Computed values

At the r²SCAN with semicore states level, an O atom (bonded to 3 Ga at 1.85 to 1.93 Å) in amorphous In-Ga-Zn-O (In:Ga:Zn = 1:2:1) (melt-quench model no. 5, without defects) (remark: such values missed their lab check; a learned potential made the glass) shows a C_Q (e²qQ/h) of ¹⁷O of 4.50 MHz.
According to DD-PBE0 on HSE06 geometries, La on the Zr site neighboring Ti on the Hf site in hafnium zirconate [Pc] (polar orthorhombic phase, Hf and Zr in alternate (001) planes, charge -2, spin 1/2, about C1 symmetry, nucleus: O with 1 Hf at 2.08 Å, 2 Zr at 2.08 to 2.19 Å and 1 Ti at 2.48 Å, 2.48 Å from the atom with the most spin) has an isotropic hyperfine interaction with the oxygen-17 nucleus of -2.94 MHz, an axial component of the ¹⁷O hyperfine tensor, (A∥ − A_iso)/2 of -0.96 MHz, a ¹⁷O nuclear quadrupole coupling e²Qq/h of -1.19 MHz and a net spin within the atom's Voronoi cell of 0.009 electrons.
According to RPBE//r²SCAN+rVV10, the etch step (*Si)2(*SiCl)SiCl + CF3(g) → (*Si)2SiCl(CF3) + *SiCl• (CF3• breaking the Si-Si dimer bond) on dimerized Si(100)-(2×1) with one terminal Si-Cl bond per dimer atom (1.18 nm² surface cell) (remark: r2SCAN+rVV10 missed its lab check on barriers; a lower path may exist; semilocal DFT tends to lower or remove radicals' barriers) has an activation energy from the adsorbed state of 1.32 eV, a transition state energy ETS referenced to the free reactants of 1.41 eV, a backward barrier of 0.57 eV and an overall barrier height (largest energy of any state relative to any preceding state) of 1.41 eV.
At the RPBE on r²SCAN+rVV10 geometries level, one Ga atom on a free-standing 1H-MoTe2 monolayer with a top-bottom Te vacancy pair at the closest possible separation (remark: not checked against measurements; a trap on the path costs more to leave; leaving the opening costs more) shows a through-plane migration barrier across the sheet from the landing site of 0.53 eV.
At the r²SCAN on r²SCAN+rVV10 geometries level, a Si atom (bonded to 2 H and 2 N) of intact adsorbed SiH2(NEt2)2 on bare Ru(0001) (coverage 0.63 per nm²) (remark: at best metastable, as a reacted form is lower; a charge-transfer final state, so the main line may lie higher) shows a q_Bader(Si) with the core hole (hole charge included) of 2.42 e and a core-hole-induced increase in the adsorbate's Bader electron count (overestimates CT) of 0.44.
According to r²SCAN+rVV10, a shorted capacitor of tetragonal (P4mm) PbZr0.5Ti0.5O3 (001) between Cr(001) electrodes (17 cation planes thick, ending in PbO, ordered alloy, bcc Cr strained to fit the film, abrupt single-domain model, planes counted from the interface that the polarization points away from) (remark: not checked against measurements) has a Bader charge averaged over the cations in cation plane 7 of 1.40 e, a Bader charge averaged over the cations in cation plane 8 of 2.45 e, a Bader charge averaged over the cations in cation plane 9 of 1.40 e, a Bader charge averaged over the cations in cation plane 10 of 2.45 e, a Bader charge averaged over the cations in cation plane 11 of 1.40 e and a Bader charge averaged over the cations in cation plane 12 of 2.45 e.
According to HSE06 hybrid DFT, Cu on the Y site in bixbyite yttrium sesquioxide (Y site type: 6 × O at mean 2.28 Å, spin polarization 2 μB at q = +2 and 1 μB at q = +1) (remark: the same atoms are lower as another defect; the host itself traps this carrier about as well) has a charge-state transition level (+/2+) referenced to the VBM of 0.39 eV and a charge-state transition level (+/2+) under the CBM of 5.26 eV.
At the RPBE//rev-vdW-DF2 level, the reaction 1/3 [CuCl]3(g) + 1/4 Si2H6(g) → Cu(s) + 1/2 SiCl2(g) + 3/4 H2(g) (remark: this method missed its lab check, putting depositions too far uphill) shows an electronic contribution to the reaction energy of -0.08 eV, a Gibbs reaction energy at 200 °C, all gases at 1 bar each of -0.47 eV, a Gibbs reaction energy at 300 °C, all gases at 1 bar each of -0.54 eV and a Gibbs reaction energy at 400 °C, all gases at 1 bar each of -0.61 eV.
According to r2SCAN meta-GGA, Te on As's site in zinc-blende GaAs [F-43m] (charge +1, atom: Ga with 3 As at 2.43 Å and 1 Te at 2.68 Å, 2.7 Å from the defect) has a ground-state partial charge on gallium from Bader analysis of 0.65 e and a Ga Bader charge variation ΔQ with respect to the perfect lattice of -0.02 e.
At the RPBE//r²SCAN+rVV10 level, the reaction O-H* + SiH2(NHtBu)2 → O-SiH2(NHtBu)* + tBuNH2 (first ligand exchange) on hydroxylated monoclinic HfO2(-111), with 2.3 terminal OH and 2.3 bridging OH per nm² (1.31 nm² cell) (remark: r2SCAN+rVV10 missed its lab check on barriers; the saddle may be that of another motion) shows a transition state energy ETS referenced to the non-interacting reactants of 1.27 eV and a reverse-direction barrier height, max rise from a minimum to a saddle of 0.80 eV.
At the rev-vdW-DF2//r²SCAN+rVV10 level, the reaction O-H* + Ti(NMe2)4 → O-Ti(NMe2)3* + HNMe2 (first ligand exchange) on 4H-SiC(0001), with one OH on each top Si atom (0.98 nm² cell) (remark: r2SCAN+rVV10 missed its lab check on barriers; includes a rearrangement after desorption; on the hexagonally stacked one of this polytype's two terraces) shows an energetic span δE, max(Ej − Ei) with state j after state i, desorption included of 0.17 eV.
At the DD-PBE0 on HSE06 geometries level, S on the O site neighboring the Si vacancy in alpha-quartz silicon(IV) oxide [P3221] (charge +1, spin 1/2, about C1 symmetry, nucleus: Si with 4 O at 1.58 to 1.82 Å, part of the defect, 5.61 Å from the atom with the most spin) (remark: this charge is never the stable one; the isotropic part lacks core polarization) shows an A_iso(²⁹Si) of -0.01 MHz and an axial component b of the ²⁹Si hyperfine tensor (A∥ = a + 2b) of -0.10 MHz.
At the LAK with a full core hole on r²SCAN geometries level, an O atom (neighbours Ga at 1.88 Å (which has 4 O), Zn at 1.99 Å (4 O), Zn at 2.08 Å (5 O), Zn at 2.20 Å (4 O); 2.79 Å from the defect) at an O vacancy (charge 0; the missing O was bonded to 2 In and 2 Zn; nearest metals Zn at 1.4 Å, In at 1.8 Å, Zn at 2.3 Å, In at 3.1 Å and Zn at 3.2 Å) in amorphous In-Ga-Zn-O (In:Ga:Zn = 1:3:2) (convolved with a 1 eV broadening function, energies calibrated on the observed peak of ZnO) (remark: not checked against measurements; a learned potential made the glass) shows a σ_peak (O K-edge absorption, 1st of 5 peaks) of 1.18 Mb, a σ_abs at O K-edge peak 2 of 5 of 0.68 Mb, an O K-edge XANES intensity at the top of peak 3 of 5 (as a cross section) of 0.47 Mb, an O K-edge absorption cross section at the 4th of 5 peaks of 0.48 Mb and an O K-edge absorption cross section at the 5th of 5 peaks of 0.50 Mb.
According to r²SCAN+rVV10//rev-vdW-DF2, the elementary step TaI* → Ta* + I* on the Si-terminated TaSi2(10-12) surface bearing 15.7 pre-adsorbed Si per nm² (surface cell area 1.53 nm²) (remark: the same calculation in rev-vdW-DF2 missed its lab check on clean surfaces' barriers; the surface itself rearranges; the layer rearranges into a lower form than its reference; counts from the reactant's rearranged layer; the top may be too high, as its layer is in a higher form than the reactant's; the layer is metastable) has a reaction barrier measured from the adsorbed reactant of 0.98 eV.
At the RPBE on r²SCAN geometries level, Pt diffusing by the vacancy mechanism in hafnium metal [P63/mmc] (substitutional on the Hf site, paired with V_Hf) (remark: the same calculation in r2SCAN missed its lab check on differences between solutes) shows an activation energy of diffusion with equilibrium vacancies of 2.84 eV and an Ea for diffusion at constant cv of 0.60 eV.
At the transition-state theory on PBEsol with r²SCAN+rVV10's prefactor level, a single Ag adatom at a close-packed step on the Ir(100) surface (remark: the same calculation in r2SCAN+rVV10 missed its lab check on barriers) shows a terrace site-to-site jump frequency per path at 25 °C of 2500 s⁻¹, a terrace site-to-site jump frequency per path at 100 °C of 160000 s⁻¹, a terrace site-to-site jump frequency per path at 250 °C of 1.8e+07 s⁻¹ and a terrace site-to-site jump frequency per path at 400 °C of 2.4e+08 s⁻¹.
At the PBEsol on HSE06 geometries level, an O vacancy with added NH (charge +6; 0.7 Å into the amorphous In3GaZn2O8 from the interface; nearest its centre are H at 1.2 Å, N at 1.2 Å and O at 1.3 Å) in a stack of a-HfO2/a-In3GaZn2O8 stack (remark: atoms' shifts narrowly missed their lab check; one small model of the interface; includes a wider rearrangement of the stack; atoms move off their sites; the passivant doesn't stay bonded at the defect; a lower structure may be missing) shows a Hf 4f ΔBE due to the defect (initial state, single atom, r = 3.4 Å from the defect centre) of 0.83 eV, an O 1s ΔBE due to the defect (initial state, single atom, r = 3.4 Å from the defect centre) of 0.68 eV, an O 1s ΔBE due to the defect (initial state, single atom, r = 3.5 Å from the defect centre) of 0.64 eV, a Hf 4f ΔBE due to the defect (initial state, single atom, r = 3.5 Å from the defect centre) of 0.60 eV and an O 1s ΔBE due to the defect (initial state, single atom, r = 3.7 Å from the defect centre) of 0.84 eV.
According to r2SCAN meta-GGA, an O atom (bonded to 1 In and 3 Zn; 2.86 Å from the defect) at an O vacancy holding two H (charge +2; as one H on metal and a hydroxyl; the missing O was bonded to 4 Zn; nearest metals Zn at 1.8 Å, Zn at 2.1 Å, Zn at 2.7 Å, Zn at 2.9 Å and Ga at 3.5 Å) in amorphous In-Ga-Zn oxide (In:Ga:Zn = 1:3:6) (remark: not checked against measurements; a learned potential made the glass; without the cell's charged background, about 0.2 eV higher per unit of positive charge; with the core hole its sign may differ) has an initial-state O 1s binding energy relative to the average for oxygen in the defect-free film of -0.21 eV and an initial-state O 1s core-level binding energy shift relative to the same atom in the defect-free structure of 0.28 eV.
At the rev-vdW-DF2 level, AlH2 adsorbed on Al-terminated D023-ZrAl3(110) shows a shortest bond from adsorbate Al to surface Al of 2.66 angstrom, a shortest Al–Zr bond length between adsorbate and surface of 2.78 angstrom, a shortest H–Al bond length between adsorbate and surface of 1.73 angstrom and a r_max(Al–H), adsorbate-internal bonds of 1.84 angstrom.
At the PBE0-D3(BJ) on r²SCAN+rVV10 geometries level, the reaction Ti-O + HF → Ti-F + H-O of one molecule with one Ti-O bond in amorphous SrTiO3 (at one 1.8 Å bond picked as typical, with the attacked Ti bonded to 4 O, and the leaving O to 1 Ti and 4 Sr at angles of 83°, 86°, 106° and 120° to the bond) (remark: the same calculation in r2SCAN+rVV10 missed its lab check on reaction energies; a learned potential made the glass; other bonds change too; the search is unsure in glasses with a metal; the molecule falls apart with no barrier; the attacked bond doesn't fully break) shows an energy of reaction from the separated gas molecule and glass, negative when energetically favored of -0.68 eV.
At the rev-vdW-DF2//r²SCAN+rVV10 level, the reaction O-H* + InCp → O-In* + CpH (first ligand exchange) on hydroxylated bixbyite In2O3(111) with 3.4 bridging OH/nm² (1.78 nm² surface cell) (remark: not checked against measurements; a bond of the adsorbed molecule has already changed) shows an adsorption energy before reaction (negative if bound) of -1.58 eV.
According to harmonic transition-state theory on optB88-vdW//rev-vdW-DF2, Rh(CH2CHCH2)(CH2CHCH)* → Rh(CH2CHCH2)* + CH2CHCH* on the (110) face of RhAl, Al/Rh-terminated, with 3.0 I nm⁻² preadsorbed (surface cell area 1.01 nm²) (remark: the same calculation in rev-vdW-DF2 missed its lab check on clean surfaces' barriers; the barrier may be too high, as the path starts above the reactants' lowest state; the saddle has no imaginary mode on a rigid slab; the barrier may be too low, as DFT didn't follow the whole path) has a log10(k1/s⁻¹), forward step, T = 200 °C of -1.7, a log10(k1/s⁻¹), forward step, T = 300 °C of 0.9, a log10(k1/s⁻¹), forward step, T = 400 °C of 2.7 and a log10(k_rev/s⁻¹) at 300 °C, per site at unit coverages of 2.3.
According to rev-vdW-DF2, atomic H on the Si-terminated MnP-type RhSi(011) surface (axes b < a < c, the most weakly bound atom of an adsorbed layer of 10.1 H atoms/nm² (8 per cell), with the others left on the surface, most stable site) has a h_H above the clean-surface top atomic plane of 0.73 angstrom, a H–Rh nearest-neighbour distance of 1.59 angstrom, a distance from H to its nearest H neighbor in the adlayer of 2.61 angstrom and an AIM atomic charge q_H of -0.07 e.
At the DD-PBE0 on HSE06 geometries level, substitutional Mg neighboring substitutional Si in cubic diamond (carbon) (charge +1, spin 1/2, about Cs symmetry, nucleus: C with 4 C at 1.48 to 1.57 Å, 1.48 Å from the atom with the most spin, mean of 2 alike) (remark: probably depends on the cell's size) shows a carbon-13 contact hyperfine coupling of -8.35 MHz, a dipolar part of the ¹³C hyperfine interaction, (A∥ − A_iso)/2 of 2.77 MHz and a net spin within the atom's Voronoi cell of 0.012 electrons.
At the level of a mean-field microkinetic model on r²SCAN+rVV10//rev-vdW-DF2 (worse than guessing on published processes), thermal ALD of W on W(110) with a WCp2H2 half-cycle then a H2O2 half-cycle (doses: 10 Pa for 2 s then 100 Pa for 10 s, with 5 s purges) (remark: this model missed its lab check; the precursor already loosens a ligand as it lands; the model has no sink for the precursor's carbon, so any that stays limits growth; saturation is unsure, as dense layers rebuild the surface) shows a lower limit of the ALD temperature window (scanned from 50 to 400 °C) of 400 °C.
At the ωB97M-V//ωB97X-D3(BJ) level, the reactant complex of the gas-phase abstraction Pt(CH3)2(cod) + O → Pt(cyclo[CH2CH2CHCHCH2CHCHCH])(CH3)2 + OH (triplet; cod: 1,5-cyclooctadiene) (remark: not checked against measurements) shows a H − H(separated reactants) at 298 K of -73.9 kJ mol⁻¹.
At the transition-state theory on PBEsol with r²SCAN+rVV10's prefactor level, one adsorbed Ti atom on an Zn(0001) substrate (remark: the same calculation in r2SCAN+rVV10 missed its lab check on barriers; functionals disagree on its spin) shows a site-to-site jump frequency per path along the easiest direction at 25 °C of 97 s⁻¹, a site-to-site jump frequency per path along the easiest direction at 100 °C of 15000 s⁻¹, a site-to-site jump frequency per path along the easiest direction at 250 °C of 4.6e+06 s⁻¹ and a site-to-site jump frequency per path along the easiest direction at 400 °C of 1.1e+08 s⁻¹.
According to r2SCAN meta-GGA, a Ga atom (bonded to 4 O; 3.81 Å from the defect) at an O vacancy (charge +2; the missing O was bonded to 1 In, 2 Ga and 1 Zn; nearest metals In at 2.4 Å, Ga at 2.5 Å, Zn at 2.7 Å, Ga at 2.8 Å and Zn at 3.2 Å) in amorphous In-Ga-Zn-O (In:Ga:Zn = 1:4:1) (remark: not checked against measurements; a learned potential made the glass; includes a lasting rearrangement of the glass; without the cell's charged background, about 0.2 eV higher per unit of positive charge; with the core hole its sign may differ) has an initial-state Ga 1s binding energy relative to the average for gallium in the defect-free film of -0.27 eV and an initial-state Ga 1s core-level binding energy shift relative to the same atom in the defect-free structure of -0.09 eV.
At the r²SCAN ΔSCF level, Hf on the Zr site neighboring N on the O site in baddeleyite (zirconium(IV) oxide) (charge -1, on the O site with 4 Zr at 2.15 to 2.27 Å, atom: N with 3 Zr at 2.12 to 2.19 Å, 1 Hf at 2.18 Å and 4 O at 2.60 to 2.72 Å, part of the defect) (remark: such values missed their lab check) shows a N 1s core-level shift with respect to N_O in the -1 charge state of 0.00 eV, an initial-state component of the N 1s XPS chemical shift, referenced to nitrogen substituting for oxygen in the -1 charge state of -0.04 eV and a final-state screening term in ΔEB(N 1s) relative to N_O(q = -1) of 0.04 eV.
According to r²SCAN on PBEsol geometries, Os on Au's site at the 1/2⟨110⟩ 60° dislocation in Au [Fm-3m] (Burgers vector 1/2⟨110⟩, line along ⟨110⟩, glide plane (111), one defect per 8.7 Å of line) (remark: this method missed its lab check in other metals) has a binding energy to the dislocation (positive = attractive) of 0.07 eV.
According to r2SCAN meta-GGA, the 12 Ga atoms in amorphous In-Ga-Zn-O (In:Ga:Zn = 4:1:1) (melt-quench model no. 7, without defects) (remark: not checked against measurements; a learned potential made the glass) has a site-to-site standard deviation of the initial-state gallium 1s core-level shift of 0.21 eV, an initial-state min(EB) − ⟨EB⟩ for Ga 1s of -0.35 eV and a maximum initial-state Ga 1s CLS (site BE minus the atoms' mean BE) of 0.46 eV.
At the TASK level, N_O point defect close to the interface of amorphous Al2O3 on amorphous In3GaZn2O8 (at a depth of 2.4 Å in amorphous In3GaZn2O8 from interface 1, with 2 Ga and 1 Zn nearest neighbors) (remark: one site in one model; shallow levels aren't counted; includes a wider rearrangement of the stack; a more oxidized form may be more stable; its depth differs with its charge) shows a stable charge state q at EF = EV (amorphous In3GaZn2O8) of 5 e and an equilibrium defect charge in the n-type limit, EF = EC of amorphous In3GaZn2O8 of -1 e.